Calculated properties

With r²SCAN, we obtain for Pd3Zn in I4/mmm a cell volume per atom of 14.6 Å³ per atom.